DFT results

near-interface oxygen vacancy at SiO2/4H-SiC(1-100), 4.4 Å into the amorphous SiO2 from interface 1, at a site bonded to 2 Si | r2SCAN (remark: one site in one model; the same calculation in HSE06 missed its lab check) | effective correlation energy U for defect charge q = +1 -0.97 eV